We ran r2SCAN on CaLi₄N₂ [I4₁/amd] and found that its volume is 12.8 Å³ per atom.
When Al₂Ga₄AsSb₅ [P3m1] is calculated with LDA, the volume is 27.2 Å³ per atom.
When ilmenite-type zinc metatitanate is calculated with SevenNet-0 (machine-learned potential), the volume is 10.7 Å³ per atom.
We ran r2SCAN+rVV10 on W₄SnS₃Se₇ [P3m1] and found that its volume is 20.9 Å³ per atom.
We ran PBEsol on GaScYN₃ [P3m1] (+0.5% uniaxial strain along [1-100]) and found that its volume is 11.6 Å³ per atom.
When TiHf₅S₆ [P6̄2m] (+1% biaxial strain in the (0001) plane) is calculated with r2SCAN-L, the volume is 17.0 Å³ per atom.
When NbHf₂N₂ [R3̄m] is calculated with HSE06, the volume is 13.4 Å³ per atom.
We ran LDA on Hf₂CN₄ [P3̄m1] and found that its volume is 11.8 Å³ per atom.